Calculated properties

Sn2VCl6 [P21/c, monoclinic] by r²SCAN+U+rVV10 → energy separation to the next valence band of the same spin 0.04 eV
Mo5NiIr4 [P4/mmm, tetragonal] by r2SCAN → magnetisation μ0M 0.048 T, spin polarization P at the Fermi energy 13 %
Y2Ag [Pnma] by r2SCAN → Y 4d electron count per atom (filled states) 2.1, yttrium 4d band centre (filled states only, Fermi level at zero) -1.22 eV, Ag 4d electron count per atom (filled states) 9.7, silver 4d band centre (filled states only, Fermi level at zero) -5.23 eV
Li3CeU2Se6 [C2/m, monoclinic] by r2SCAN → theoretical band gap 0.22 eV
TiNb10 [C2/m, monoclinic] by r2SCAN → bulk resistivity times mean free path along the axis where the product is largest 7.39 ×10⁻¹⁶ Ω m²
Zr2GeSiTe2 [P-4m2, tetragonal] by r²SCAN+rVV10 → average partial charge on zirconium by Bader partitioning 1.60 e, average partial charge on germanium by Bader partitioning -0.73 e, average partial charge on silicon by Bader partitioning -0.58 e, average partial charge on tellurium by Bader partitioning -0.94 e
AuSn5As4 [I4/mmm, tetragonal] by r2SCAN → unscreened free-carrier plasma energy ħω_p 7.05 eV, lowest of the three principal unscreened plasma energies 5.18 eV, lowest bulk plasmon energy 15.61 eV, plasmonic FOM (−Re ε/Im ε) at 633 nm 0.54, solar energy absorption of an opaque layer 23 %, visible transmittance T_vis at a film thickness of 10 nm 11 %
Rb3Fe2Cl9 [P-3m1, trigonal] by r²SCAN+U+rVV10 → Pugh's ratio B/G 1.75, longitudinal sound velocity 3.70 km/s, transverse sound velocity 2.10 km/s, Debye velocity 2.34 km/s, Debye temp. 237 K, κ_min 0.51 W m⁻¹ K⁻¹
Ag6Mn3Cl14 [P3, trigonal] by r²SCAN+U → average volume per atom 24.1 Å^3/atom
RbKCrO3 [P-1] by r²SCAN+U → effective mass of holes at 6° to the a-axis 5.7 m₀, hole effective mass mh* at 14° from the b* axis 20 m₀, m* of holes at 17° from the c-axis 44 m₀
Zr4Re2N [Fd-3m, cubic] by r2SCAN → E_f -0.73 eV atom⁻¹
PbCo(SeO4)2 [C2/m, monoclinic] by r²SCAN+U → nearest-neighbour Se–O distance 1.63 Å, nearest-neighbour Co–O distance 2.01 Å, nearest-neighbour Pb–O distance 2.60 Å